Computed values

- Sc3CoIn2 (P4/mmm), (110) in-plane biaxial strain of -1.2%: HSE06 hybrid DFT V/N 20.1 Å³/atom